First-principles data

GaAlSbAs (space group I212121)
functional: DFT (r2SCAN)
remark: doubtful: it includes the strain energy of another functional's geometry
E$_{mix}$ (ref. GaAlAs$_{2}$ and GaAlSb$_{2}$, both P$\bar{4}$m2): 18.11 meV/atom